Calculated properties

MoO₂Br₂* + B* → MoO₂Br* + BBr* on Mo(321) was studied in rev-vdW-DF2 (remark: the saddle has no imaginary mode on a rigid slab; close to its periodic image, so may depend on the cell's size; the barrier may be too low, as DFT didn't follow the whole path), where its Mo-Br bond length in the transition state (breaking bond) equals 4.23 Å, its Br-B bond length in the transition state (forming bond) equals 1.99 Å, its net Bader charge on the adsorbate in the activated complex equals -2.62 e and its zero-point energy correction to the forward activation energy equals 0.00 eV.
A Zn atom (bonded to 5 O; 2.44 Å from the defect) at an O vacancy holding one H (charge +1; as H on metal; the missing O was bonded to 2 In, 1 Ga and 1 Zn; nearest metals In at 2.1 Å, Ga at 2.1 Å, In at 2.2 Å, Zn at 2.4 Å and Zn at 3.4 Å) in non-crystalline In–Ga–Zn oxide with [In]:[Ga]:[Zn] = 4:1:1 was studied in LAK on r²SCAN geometries (remark: such values missed their lab check; a learned potential made the glass), where its QCC C_Q for Zn-67 equals -37.3 MHz.
an extra Ga atom in porous organosilicate glass (SiCOH) with two methyl groups to three Si (in charge state +1, mean value across supercells) was studied in DFT (r2SCAN) (remark: the glass is a bond-switching model), where its Bader charge of gallium (Ga) at the saddle point of the diffusion hop equals 0.85 e, its net spin moment at the transition state of migration equals 0 μB, its distance between Ga and the closest neighboring atom in the activated state of migration equals 2.25 Å and its host strain energy at the saddle point of the hop equals 0.59 eV.
Within r²SCAN+rVV10//rev-vdW-DF2, atomic carbon adsorbed on iridium (111) with oxygen preadsorbed at 3.9 atoms/nm² (periodic surface cell of 1.03 square nanometres) (remark: the same calculation in rev-vdW-DF2 missed its lab check on clean surfaces) is found to have an E_form using CH₄ gas and H₂ gas as references of 1.75 eV and a change in adsorption energy relative to the clean surface (positive = weaker binding) of 0.34 eV.
Within harmonic transition-state theory on rev-vdW-DF2, bond cleavage in adsorbed MoOBr₄ yielding MoOBr₃* + Br* on the Mo/Si termination of tetragonal MoSi₂(110) (remark: this method missed its lab check on barriers; the barrier may be too low, as DFT didn't follow the whole path) is found to have a lg(k_fwd/s⁻¹) at 200 °C of 8.6, a lg(k_fwd/s⁻¹) at 300 °C of 9.3, a lg(k_fwd/s⁻¹) at 400 °C of 9.8, a log10 of the site-normalized backward rate constant in s⁻¹ at unit coverages, 300 °C of 3.1 and a log10 of the reactive uptake coefficient per gas-surface collision at T = 300 °C of 0.0.
Within transition-state theory on rev-vdW-DF2//r²SCAN+rVV10, the reaction HfCl4 → HfCl3* + Cl* at a full inhibitor layer of 1,2,4-triazole (bound by triazole → C2H3N3*; 2.7 per nm²), less one molecule per cell, on clean W(110) (in-plane cell area 1.48 nm², pressure of the gas 10 Pa) (remark: not checked against measurements; an unconfirmed saddle; with estimated vibrations) is found to have a kB T² d ln k/dT for the reaction from the adsorbed state at 250 °C of 0.19 eV, a decadic logarithm of the rate coefficient in s⁻¹ for reaction out of the adsorbed state at 250 °C of 11.2, a log10 kr (reverse reaction, kr in s⁻¹) at 250 °C of 12.5 and a log10(r_fwd / s⁻¹) per site at 250 °C, reverse reaction neglected of 4.1.
Within PBEsol ΔSCF on r²SCAN+rVV10 geometries, a C atom (in C4H10AlO; bonded to H, O and 2 C) of reacted AlMe2(OiPr) (split into C4H10AlO (on Rh) and CH3 (on Rh)) on clean Rh(111) (θ = 1.01 nm⁻²) (remark: not checked against measurements; other products may be lower) is found to have a core-level C 1s binding-energy shift (relative to C bonded to H, O and 2 C in gaseous AlMe2(OiPr), after adding the adsorbate-free surface's work function) of -0.51 eV.
Within ωB97X-D3(BJ), gaseous Al(OSiH2OSiH2OH)(CH3)2 is found to have a dipole moment μ of 3.28 D.
AlMe2Cl adsorbed on α-cristobalite SiO2(101) with 4.9 Cl per nm² (molecular adsorption, coverage 0.61 nm⁻²) was studied in r²SCAN+rVV10 (remark: at best metastable, as a reacted form is lower in r2SCAN+rVV10), where its shortest adsorbate–surface Al–Cl distance equals 2.63 Å and its largest Δr(Al–Cl) upon adsorption equals 0.028 Å.
F on O's site in amorphous Ga-Zn oxide (Ga:Zn = 5:1) (at an O site originally bonded to Ga at 1.80 Å, Ga at 1.83 Å, Zn at 2.03 Å) was studied in DD-PBE0 (remark: a learned potential made the glass; not checked against measurements; one site in one model), where its reaction energy ΔE for V_O (charge 0) + ½F₂ → filled site (charge +1) with EF at the conduction band minimum (negative if favourable) equals -2.81 eV and its reaction energy ΔE for V_O (charge +2) + ½F₂ → filled site (charge +1) with EF at the conduction band minimum (negative if favourable) equals -5.78 eV.
Within RPBE on rescaled r²SCAN geometries, a freestanding 0.57-nm-thick (110)-oriented thin film of copper dialuminide in I4/mcm, No. 140 (5 atomic planes, both surfaces truncated at the Al plane 1.35 Å above the next Al plane, ordered array of 4.9 Cl adatoms per nm² on the upper surface) is found to have a DOS(EF) normalised by the number of atoms in the conductor of 0.472 states/(eV atom).
Within rev-vdW-DF2//r²SCAN+rVV10, the reaction Sr* + pyridine(g) → Sr(py)* (py = pyridine) at a top Sr atom (originally bonded to 7 F) on SrF₂ (111) (in-plane supercell area: 1.29 nm2) (remark: not checked against measurements) is found to have a ligand uptake energy (negative = exothermic) of -0.55 eV.
Tetrakis(dimethylamido)molybdenum adsorbed on a full inhibitor layer of aniline (bound by aniline + OH* → C6H6N* + H2O; 4.5 per nm²), less one molecule per cell, on a-Al₂O₃ with a surface OH coverage of 7.2 per nm² (1.11 nm² periodic slab model) was studied in transition-state theory on rev-vdW-DF2//r²SCAN+rVV10 (remark: not checked against measurements; one patch of a glass that a learned potential made; the slab has a lower form; with estimated vibrations), where its log10 k_des (k_des in s⁻¹) for desorption of the intact molecule at 150 °C equals 12.7.
Within RPBE//rev-vdW-DF2, the reaction Cu(dmap)2* → Cu(CH3N(CH3)CH2C(CH3)O)(dmap)* + H* on Cu(111) (dmap: 1-dimethylamino-2-propoxide) (remark: this method puts whole depositions too far uphill) is found to have a reaction energy for separately adsorbed reactants and products of -0.06 eV.
Within r²SCAN on r²SCAN+rVV10 geometries, a surface Zr atom (bonded to H and 6 O; 1.3 Å below the adsorbate-free surface's top heavy atom) beside reacted SiHMe3 (split into C3H9Si (on O) and H (on Zr)) on clean m-ZrO₂(1̄11) (θ = 0.75 nm⁻²) (remark: other products may be lower) is found to have an atoms-in-molecules (AIM) charge on Zr in the ground state of 2.56 e and a Bader charge of Zr with the core hole (hole charge included) of 2.56 e.
Within HSE06 on r²SCAN geometries, an O atom (bonded to 1 In, 2 Ga and 1 Zn; 2.81 Å from the defect) at an O vacancy (charge 0; the missing O was bonded to 3 In; nearest metals In at 1.9 Å, In at 2.0 Å, In at 2.1 Å, Zn at 2.9 Å and Ga at 3.4 Å) in amorphous InGaZnO₄ quenched at 3 K/ps (remark: such values missed their lab check; a learned potential made the glass) is found to have an oxygen-17 quadrupolar coupling C_Q of 3.21 MHz.
the reaction CO* → C* + O* on Si-terminated C54-TiSi2(111) was studied in RPBE//rev-vdW-DF2 (remark: the surface itself rearranges; a much lower path may exist; only an estimate, as no saddle converged), where its energy barrier for the surface reaction from the adsorbed initial state equals 1.36 eV and its transition-state energy referenced to the vapor-phase reactant equals 0.46 eV.
Within r²SCAN-D4//ωB97X-D3(BJ), the gas-phase dissociative electron attachment e⁻ + Ta(iPr)Cl4 → TaCl4 + iPr⁻ (remark: not checked against measurements) is found to have a thermochemical threshold at 0 K of 2.38 eV.
wurtzite AlN with Mg on 16.7% of the cation sites and Ti on 16.7% of the cation sites ((0001) film at +2% biaxial strain, one quasi-random Al32Mg8Ti8N48 cell) was studied in r²SCAN+rVV10, where its average AIM (Bader) charge of Al equals 2.49 e, its average AIM (Bader) charge of Mg equals 1.70 e, its average AIM (Bader) charge of Ti equals 2.04 e and its average AIM (Bader) charge of N equals -2.29 e.
An O atom (of a hydroxyl; neighbours Ga at 1.88 Å (which has 5 O), In at 2.42 Å (5 O); H at 0.972 Å; 0.97 Å from the defect) at interstitial H (charge -1; as a hydroxyl; nearest metals Ga at 2.4 Å, In at 2.8 Å, In at 2.9 Å, In at 3.1 Å and Ga at 3.1 Å) in non-crystalline In–Ga–Zn oxide with [In]:[Ga]:[Zn] = 3:2:1 was studied in LAK ΔSCF on r²SCAN geometries (remark: a learned potential made the glass; metals trap two of the electrons, and in HSE06 such forms are almost never as stable as charge +1; includes a lasting rearrangement of the glass; without the cell's charged background, about 0.2 eV higher per unit of positive charge), where its O 1s core-level binding energy shift relative to the O average in the defect-free film equals 1.11 eV.
Within r²SCAN-D4//ωB97X-D3(BJ), gaseous Htriaz (name: 1,3-diisopropyltriazene) (remark: this method's mean absolute error is over its lab check's limit) is found to have an IE_v of 8.20 eV.
An O atom (bonded to 4 Zn at 1.94 to 2.01 Å) in amorphous ternary oxide containing indium and zinc in a mole ratio of 1 to 5 (non-defective cell, melt-quench realization 2) was studied in DFT (r2SCAN) (remark: such values missed their lab check; a learned potential made the glass), where its oxygen-17 quadrupolar coupling C_Q equals 1.55 MHz and its asymmetry ηQ of the quadrupole coupling tensor equals 0.85.
Within DFT (r2SCAN), Hᵢ in zinc-blende ZnS (lowest-energy structure taken separately for each charge) (remark: not checked against measurements) is found to have a lowest principal elastic dipole moment at charge +1 and EF = Ev (positive sign: defect expands the lattice) of 5.9 eV, an intermediate principal value of the elastic dipole tensor (positive = expansive) for charge state +1, Fermi level at the VBM of 5.9 eV and a maximum principal elastic dipole, charge +1, EF − E_VBM = 0 (positive for expansion) of 8.6 eV.
Within DFT (r2SCAN), an O vacancy near the Al₂O₃/Ga-terminated GaAs(001) interface (0.1 Å into the amorphous Al2O3 from interface 1, the upper cation-terminated (001) face of GaAs against Al2O3, total charge +1, reaction: H in the O vacancy → the vacancy + H on a nearby anion) (remark: one path at one site in one model; not checked against measurements) is found to have a forward reaction barrier of 1.42 eV.
Within r²SCAN-D4//ωB97X-D3(BJ), the gas-phase dissociative electron attachment e⁻ + InMe2(AsH3) → InMe(AsH3)⁻ + CH3 (remark: not checked against measurements) is found to have a thermochemical threshold at 0 K of 0.79 eV.
Within HSE06 on r²SCAN geometries, an H atom (neighbours Ga at 1.55 Å (which has 3 O); nearest O at 2.64 and 2.69 Å; H at 2.20 Å) at an O vacancy holding two H (charge 0; as two H on metals; the missing O was bonded to 3 Ga; nearest metals Ga at 1.9 Å, Ga at 2.0 Å, Ga at 2.4 Å, Ga at 3.3 Å and Ga at 3.4 Å) in amorphous Ga-Zn oxide (Ga:Zn = 2:1) (remark: such values missed their lab check, which had only other elements; a learned potential made the glass) is found to have a ²H quadrupole coupling constant C_Q of 0.078 MHz and an asymmetry ηQ of the quadrupole coupling tensor of 0.10.
Within ωB97M-V//ωB97X-D3(BJ), the gas-phase dissociative electron attachment e⁻ + SiHMe2Cl → SiHMeCl + CH3⁻ (remark: not checked against measurements) is found to have a thermochemical threshold at 0 K of 3.95 eV.
tetragonal (P42/nmc) ZrO2 with Sn on 18.8% of the cation sites (stress-free, one quasi-random Zr26Sn6O64 cell) was studied in r²SCAN+rVV10, where its Born effective charge Z* of Sn (average) equals 4.43 e, its Born effective charge Z* of Zr (average) equals 5.38 e and its Born effective charge Z* of O (average) equals -2.60 e.
O on B's site beside Cl on N's site in free-standing monolayer h-BN was studied in hybrid DFT (HSE06) (remark: the same atoms are lower as another defect; depends on the cell's size; a lower bound, as the guest's own compounds aren't counted; not checked against measurements), where its formation energy for q = 0, B-rich, with μ_O set by O₂ gas and μ_Cl by Cl₂ gas equals 4.81 eV and its formation energy for q = 0, N-rich, with μ_O set by O₂ gas and μ_Cl by Cl₂ gas equals 4.81 eV.
NiF₂(H₂O)₄⁺ (aq) (oct., spin mult. 2) was studied in ωB97M-V/SMD//B3LYP-D4 with no outer waters, where its IAO partial charge of Ni equals 1.67 e, its ⟨q_IAO⟩ of the F ligands equals -0.65 e, its mean q_IAO per H₂O ligand equals 0.15 e, its maximum hydrogen IAO charge equals 0.444 e and its atomic spin population of nickel equals 0.91.
the reaction Ru(PhEt)(chd)* → Ru(chd)* + PhEt* on Ru(10-15) (PhEt: ethylbenzene, chd: 1,3-cyclohexadiene) was studied in harmonic transition-state theory on r²SCAN+rVV10//rev-vdW-DF2 (remark: the same calculation in rev-vdW-DF2 missed its lab check on barriers; the barrier may be too low, as DFT didn't follow the whole path), where its log10 of the site-normalized backward rate constant in s⁻¹ at unit coverages, 300 °C equals 4.6 and its log10 of the reactive uptake coefficient per gas-surface collision at T = 300 °C equals 0.0.
the isolated neutral Sr–Ag diatomic system (lowest electronic state found, unrestricted calculation) was studied in scalar-relativistic r²SCAN, where its excess of α over β electrons at an interatomic distance of 0.3 Å equals 3, its excess of α over β electrons at an interatomic distance of 0.35 Å equals 1, its excess of α over β electrons at an interatomic distance of 0.45 Å equals 3, its excess of α over β electrons at an interatomic distance of 0.5 Å equals 1, its excess of α over β electrons at an interatomic distance of 0.6 Å equals 3 and its excess of α over β electrons at an interatomic distance of 0.7 Å equals 3.